First-principles data

Crystal, Theory, q_ads (Bader) [e], ΔΦ upon adsorption (1 adsorbate per 1.09 nm²) [eV], Highest harmonic vibrational frequency of the adsorbate [cm^-1]
CCHCC(C)O adsorbed on Ir(211), rev-vdW-DF2, -1.00, 0.26, 3038